Simulation summary

SrCuBi in P-6m2, no. 187 was studied in r2SCAN, where its volume equals 28.1 Å³ per atom.
Within PET-MAD-S 1.6 (machine-learned potential), Zn3HfRh8 in P3m1 is found to have a volume of 15.3 Å³ per atom.
RbInBiH in R3m, no. 160 was studied in r2SCAN, where its volume equals 32.4 Å³ per atom.
Pt2Pd3Cu in P4/mmm, no. 123 was studied in r2SCAN, where its volume equals 14.4 Å³ per atom.